First-principles data

harmonic transition-state theory on rev-vdW-DF2 run on CH3CNHCH3(ads) → CH3CNHCH2(ads) + H(ads) on the Ru(0001) surface (remark: this method missed its lab check on barriers) finished: log10(k_f/s⁻¹) at 200 °C = 6.2, log10(k_f/s⁻¹) at 300 °C = 7.3, log10(k_f/s⁻¹) at 400 °C = 8.1, common logarithm of the rate constant of the back reaction in s⁻¹ per site, at 300 °C and unit coverages = 5.4
harmonic transition-state theory on r2SCAN+rVV10//rev-vdW-DF2 run on reaction C5H6* → C5H5* + H* on the Ir(211) surface (remark: the same calculation in rev-vdW-DF2 missed its lab check on barriers) finished: log10(k_f/s⁻¹) at 200 °C = 6.7, log10(k_f/s⁻¹) at 300 °C = 7.8, log10(k_f/s⁻¹) at 400 °C = 8.5, common logarithm of the rate constant of the back reaction in s⁻¹ per site, at 300 °C and unit coverages = 3.4, log10 of the reaction probability per gas-surface collision at 300 °C = 0.0
harmonic transition-state theory on RPBE//rev-vdW-DF2 run on surface reaction Al(C2H5)3Cl* + RhCl2* ⟶ Al(C2H5)2Cl* + Rh(C2H5)Cl2* on the Al/Rh-terminated RhAl(110) slab (remark: the saddle is only one stage's, and another may be higher; DFT didn't follow the whole path) finished: log10 of the forward rate constant in site⁻¹ s⁻¹ at 200 °C and unit coverages = 3.7, log10 of the forward rate constant in site⁻¹ s⁻¹ at 300 °C and unit coverages = 5.4, log10 of the forward rate constant in site⁻¹ s⁻¹ at 400 °C and unit coverages = 6.6, common logarithm of the rate constant of the back reaction in s⁻¹ per site, at 300 °C and unit coverages = 1.1
harmonic transition-state theory on r2SCAN+rVV10//rev-vdW-DF2 run on elementary step SiH3CH2CHCH2* → SiH2CH2CHCH2* + H* on the Ni-terminated (100) surface of δ-Ni2Si (axes b < a < c) (remark: the same calculation in rev-vdW-DF2 missed its lab check on barriers; it probably has a faster way to split) finished: log10(k_f/s⁻¹) at 200 °C = 13.0, log10(k_f/s⁻¹) at 300 °C = 13.1, log10(k_f/s⁻¹) at 400 °C = 13.1, common logarithm of the rate constant of the back reaction in s⁻¹ per site, at 300 °C and unit coverages = 10.6, log10 of the reaction probability per gas-surface collision at 300 °C = 0.0
harmonic transition-state theory on RPBE//rev-vdW-DF2 run on the reaction MoO2(NH3)* → MoO2(NH2)* + H* on Mo/N-terminated β-Mo2N(001) finished: log10(k_f/s⁻¹) at 200 °C = -2.8, log10(k_f/s⁻¹) at 300 °C = -0.3, log10(k_f/s⁻¹) at 400 °C = 1.5, common logarithm of the rate constant of the back reaction in s⁻¹ per site, at 300 °C and unit coverages = -1.5
harmonic transition-state theory on r2SCAN+rVV10//rev-vdW-DF2 run on dissociation of adsorbed CH2NH into CH2N* and H* on Si-terminated TaSi2(10-12) (remark: the same calculation in rev-vdW-DF2 missed its lab check on barriers; the surface itself rearranges) finished: log10(k_f/s⁻¹) at 200 °C = 4.5, log10(k_f/s⁻¹) at 300 °C = 6.0, log10(k_f/s⁻¹) at 400 °C = 7.1, common logarithm of the rate constant of the back reaction in s⁻¹ per site, at 300 °C and unit coverages = 2.8, log10 of the reaction probability per gas-surface collision at 300 °C = 0.0
harmonic transition-state theory on RPBE//rev-vdW-DF2 run on the reaction Ti(CH3)Cl3* + H* → Ti(CH3)Cl2* + HCl* on Si-terminated C54-TiSi2(111) finished: log10 of the forward rate constant in site⁻¹ s⁻¹ at 200 °C and unit coverages = -0.9, log10 of the forward rate constant in site⁻¹ s⁻¹ at 300 °C and unit coverages = 1.7, log10 of the forward rate constant in site⁻¹ s⁻¹ at 400 °C and unit coverages = 3.5
harmonic transition-state theory on rev-vdW-DF2 run on Al(CH3CH(CH2)CH3)I2* → Al(CH3CH(CH2)CH3)I* + I* on the Al-terminated Al3Ti(110) surface (remark: this method missed its lab check on barriers; an adsorbate has partly split) finished: log10(k_f/s⁻¹) at 200 °C = 11.8, log10(k_f/s⁻¹) at 300 °C = 11.9, log10(k_f/s⁻¹) at 400 °C = 12.0
harmonic transition-state theory on r2SCAN+rVV10//rev-vdW-DF2 run on reaction AlH(Me-amd)* → Al(Me-amd)* + H* on Co(0001), Me-amd: N,N'-dimethylacetamidinate (remark: the same calculation in rev-vdW-DF2 missed its lab check on barriers) finished: log10(k_f/s⁻¹) at 200 °C = 4.0, log10(k_f/s⁻¹) at 300 °C = 5.3, log10(k_f/s⁻¹) at 400 °C = 6.2, common logarithm of the rate constant of the back reaction in s⁻¹ per site, at 300 °C and unit coverages = 4.0
harmonic transition-state theory on rev-vdW-DF2 run on Langmuir–Hinshelwood step Al(CH3)2* + WCl5* → Al(CH3)2Cl* + WCl4* on W(110) (remark: this method missed its lab check on barriers; close to its periodic image, so may depend on the cell's size; only an estimate, as no saddle converged; further bonds break past the saddle) finished: log10 of the forward rate constant in site⁻¹ s⁻¹ at 200 °C and unit coverages = 10.7, log10 of the forward rate constant in site⁻¹ s⁻¹ at 300 °C and unit coverages = 11.0, log10 of the forward rate constant in site⁻¹ s⁻¹ at 400 °C and unit coverages = 11.1, common logarithm of the rate constant of the back reaction in s⁻¹ per site, at 300 °C and unit coverages = 6.7
harmonic transition-state theory on optB88-vdW//rev-vdW-DF2 run on BH2OC(CF3)(CHC(CF3)(O))* → BHOC(CF3)(CHC(CF3)(O))* + H* on Rh(211) (remark: the same calculation in rev-vdW-DF2 missed its lab check on barriers) finished: log10(k_f/s⁻¹) at 200 °C = 11.0, log10(k_f/s⁻¹) at 300 °C = 11.5, log10(k_f/s⁻¹) at 400 °C = 11.8, common logarithm of the rate constant of the back reaction in s⁻¹ per site, at 300 °C and unit coverages = 8.0, log10 of the reaction probability per gas-surface collision at 300 °C = 0.0
harmonic transition-state theory on optB88-vdW//rev-vdW-DF2 run on elementary step Al(CH3)3Cl* + * → Al(CH3)2Cl* + CH3* on Cu(111) (remark: the same calculation in rev-vdW-DF2 missed its lab check on barriers) finished: log10(k_f/s⁻¹) at 200 °C = 8.5, log10(k_f/s⁻¹) at 300 °C = 9.1, log10(k_f/s⁻¹) at 400 °C = 9.6, common logarithm of the rate constant of the back reaction in s⁻¹ per site, at 300 °C and unit coverages = 8.0
harmonic transition-state theory on rev-vdW-DF2 run on reaction Ta(NH3)Cp(CO)2* → TaCp(CO)2* + NH3* on N-terminated ε-TaN(10-11) (remark: this method missed its lab check on barriers; a bond is so stretched that an adsorbate may be little more than its pieces; a pose with a barely broken bond is lower; the barrier may be far too high, as the path may not begin at the reactant's lowest pose; only an estimate, as no saddle converged) finished: log10(k_f/s⁻¹) at 200 °C = 11.2, log10(k_f/s⁻¹) at 300 °C = 11.6, log10(k_f/s⁻¹) at 400 °C = 12.0
harmonic transition-state theory on r2SCAN+rVV10//rev-vdW-DF2 run on the reaction CCC* → C2* + C* on Si-terminated NiSi2(111) (remark: the same calculation in rev-vdW-DF2 missed its lab check on barriers; the surface itself rearranges) finished: log10(k_f/s⁻¹) at 200 °C = -5.8, log10(k_f/s⁻¹) at 300 °C = -2.5, log10(k_f/s⁻¹) at 400 °C = -0.2, common logarithm of the rate constant of the back reaction in s⁻¹ per site, at 300 °C and unit coverages = 7.5
harmonic transition-state theory on r2SCAN+rVV10//rev-vdW-DF2 run on step in which adsorbed CH3CN and adsorbed O react to give adsorbed CH2CN and adsorbed OH on Mo(110) (remark: the same calculation in rev-vdW-DF2 missed its lab check on barriers) finished: log10 of the forward rate constant in site⁻¹ s⁻¹ at 200 °C and unit coverages = -6.3, log10 of the forward rate constant in site⁻¹ s⁻¹ at 300 °C and unit coverages = -3.0, log10 of the forward rate constant in site⁻¹ s⁻¹ at 400 °C and unit coverages = -0.6, common logarithm of the rate constant of the back reaction in s⁻¹ per site, at 300 °C and unit coverages = 8.9
harmonic transition-state theory on rev-vdW-DF2 run on SiH2CH3(ads) → CH3(ads) + SiH2(ads) on Si-terminated t-WSi2(112) (remark: this method missed its lab check on barriers) finished: log10(k_f/s⁻¹) at 200 °C = 2.8, log10(k_f/s⁻¹) at 300 °C = 4.4, log10(k_f/s⁻¹) at 400 °C = 5.4, common logarithm of the rate constant of the back reaction in s⁻¹ per site, at 300 °C and unit coverages = 1.0
harmonic transition-state theory on rev-vdW-DF2 run on the reaction Al(CH3CH(CH2)CH3)2* → Al(CH3CH(CH2)CH3)* + CH3CH(CH2)CH3* on Al-terminated RuAl(100) (remark: this method missed its lab check on barriers) finished: log10(k_f/s⁻¹) at 200 °C = 6.8, log10(k_f/s⁻¹) at 300 °C = 7.9, log10(k_f/s⁻¹) at 400 °C = 8.7, common logarithm of the rate constant of the back reaction in s⁻¹ per site, at 300 °C and unit coverages = 9.7
harmonic transition-state theory on rev-vdW-DF2 run on CN* -> C* + N* on Al-terminated Al3Ta(110) (remark: this method missed its lab check on barriers) finished: log10(k_f/s⁻¹) at 200 °C = -1.9, log10(k_f/s⁻¹) at 300 °C = 0.7, log10(k_f/s⁻¹) at 400 °C = 2.5, common logarithm of the rate constant of the back reaction in s⁻¹ per site, at 300 °C and unit coverages = 3.3
harmonic transition-state theory on optB88-vdW//rev-vdW-DF2 run on the reaction cyclo[CH(SiH)CHCHCHCH]* → cyclo[CH(Si)CHCHCHCH]* + H* on Si-terminated ZrSi2(021) (axes c < a < b) (remark: the same calculation in rev-vdW-DF2 missed its lab check on barriers; the barrier may be too low, as DFT didn't follow the whole path) finished: log10(k_f/s⁻¹) at 200 °C = 11.1, log10(k_f/s⁻¹) at 300 °C = 11.8, log10(k_f/s⁻¹) at 400 °C = 12.3, common logarithm of the rate constant of the back reaction in s⁻¹ per site, at 300 °C and unit coverages = 5.9
harmonic transition-state theory on rev-vdW-DF2 run on reaction CHC* → CH* + C* on Al/Sc-terminated Al3Sc(111) precovered with 13.8 N per nm², 1.16 nm² cell (remark: this method missed its lab check on clean surfaces' barriers; the surface itself rearranges; the layer rearranges into a lower form than its reference; the layer has a lower arrangement that the search missed; the barrier may be too high, as the path starts above the reactants' lowest state; counts from the reactant's rearranged layer; the top may be too high, as its layer is in a higher form than the reactant's; the layer is metastable) finished: log10(k_f/s⁻¹) at 200 °C = -17.2, log10(k_f/s⁻¹) at 300 °C = -12.1, log10(k_f/s⁻¹) at 400 °C = -8.5
harmonic transition-state theory on r2SCAN+rVV10//rev-vdW-DF2 run on reaction AlCpI* → Al(Cp)* + I* on Al/Ni-terminated NiAl(110) (remark: the same calculation in rev-vdW-DF2 missed its lab check on barriers; no saddle was found on the path) finished: log10(k_f/s⁻¹) at 200 °C = 13.0, log10(k_f/s⁻¹) at 300 °C = 13.0, log10(k_f/s⁻¹) at 400 °C = 13.1, common logarithm of the rate constant of the back reaction in s⁻¹ per site, at 300 °C and unit coverages = 6.9
harmonic transition-state theory on optB88-vdW//rev-vdW-DF2 run on reaction RhCl3* → RhCl2* + Cl* on Si-terminated MnP-type RhSi(011) (axes b < a < c) precovered with 3.8 N(CH3)2 per nm², 1.58 nm² cell (remark: the same calculation in rev-vdW-DF2 missed its lab check on clean surfaces' barriers; the layer rearranges into a higher form than its reference, and a lower one may exist; an adsorbed state may be short-lived; it may split as it lands; may be too fast, as any rise to the separated fragments isn't counted) finished: log10(k_f/s⁻¹) at 200 °C = 10.5, log10(k_f/s⁻¹) at 300 °C = 10.9, log10(k_f/s⁻¹) at 400 °C = 11.1
harmonic transition-state theory on rev-vdW-DF2 run on dissociation of adsorbed SiH2I into SiHI* and H* on Si-terminated NbSi2(10-12) (remark: this method missed its lab check on barriers; a bond is so stretched that an adsorbate may be little more than its pieces; further bonds break past the saddle) finished: log10(k_f/s⁻¹) at 200 °C = 11.2, log10(k_f/s⁻¹) at 300 °C = 11.5, log10(k_f/s⁻¹) at 400 °C = 11.7
harmonic transition-state theory on optB88-vdW//rev-vdW-DF2 run on dissociation of adsorbed CH3NH2 into CH2NH2* and H* on Si-terminated Mo3Si(110) (remark: the same calculation in rev-vdW-DF2 missed its lab check on barriers) finished: log10(k_f/s⁻¹) at 200 °C = -2.5, log10(k_f/s⁻¹) at 300 °C = 0.1, log10(k_f/s⁻¹) at 400 °C = 1.9, common logarithm of the rate constant of the back reaction in s⁻¹ per site, at 300 °C and unit coverages = 3.9, log10 of the reaction probability per gas-surface collision at 300 °C = -6.3
harmonic transition-state theory on RPBE//rev-vdW-DF2 run on N(CH3)2 ligand dissociation on Al/Ir-terminated IrAl(110) (Al(N(CH3)2)Cl* → AlCl* + N(CH3)2*) finished: log10(k_f/s⁻¹) at 200 °C = 2.8, log10(k_f/s⁻¹) at 300 °C = 4.5, log10(k_f/s⁻¹) at 400 °C = 5.7, common logarithm of the rate constant of the back reaction in s⁻¹ per site, at 300 °C and unit coverages = 9.6
harmonic transition-state theory on RPBE//rev-vdW-DF2 run on dissociation of adsorbed SiI3OH into SiI2OH* and I* on Si-terminated t-MoSi2(112) (tetragonal) (remark: the reactant is unbound in this method, so this means little) finished: log10(k_f/s⁻¹) at 200 °C = 10.2, log10(k_f/s⁻¹) at 300 °C = 10.7, log10(k_f/s⁻¹) at 400 °C = 11.1
harmonic transition-state theory on rev-vdW-DF2 run on reaction NH* + O* → OH* + N* on Al-terminated γ-TiAl(110) (remark: this method missed its lab check on barriers) finished: log10 of the forward rate constant in site⁻¹ s⁻¹ at 200 °C and unit coverages = 1.0, log10 of the forward rate constant in site⁻¹ s⁻¹ at 300 °C and unit coverages = 3.1, log10 of the forward rate constant in site⁻¹ s⁻¹ at 400 °C and unit coverages = 4.6, common logarithm of the rate constant of the back reaction in s⁻¹ per site, at 300 °C and unit coverages = 8.5